Computed values

## CuGaW2O8 (P2)
PBEsol0 results
theoretical widest gap near the Fermi level: 2.178 eV
theoretical gap between filled and empty levels: 2.178 eV

## ReSTe (I-4m2), F(i)^{0}, 24-atom cell
GGA-PBE results
theoretical gap between filled and empty levels: 0.000 eV